Computed values

r2SCAN+rVV10 gives Sr2MgO2Cl2 (C2/m) a theoretical density of 3.62 g cm⁻³, a decomposition energy (negative if stable) of 173 meV atom⁻¹ and a cohesive energy of 4.85 eV atom⁻¹.

r²SCAN predicts that Bi3CoOs3O13 (Cm) has a theoretical density of 9.36 g cm⁻³, a decomposition energy (negative if stable) of 57 meV atom⁻¹, a cohesive energy of 4.83 eV atom⁻¹ and a density of states at the Fermi level of 0.13 per eV per atom.

r²SCAN gives Li2PdBi2 (P21/c) a theoretical density of 7.56 g cm⁻³, a decomposition energy (negative if stable) of 68 meV atom⁻¹, a cohesive energy of 2.75 eV atom⁻¹ and a density of states at the Fermi level of 0.03 per eV per atom.

r²SCAN predicts that the Cs-Au-Sn compound Cs₂AuSn (I4̄2m) has a theoretical density of 4.62 g cm⁻³, a decomposition energy (negative if stable) of 53 meV atom⁻¹ and a cohesive energy of 2.35 eV atom⁻¹.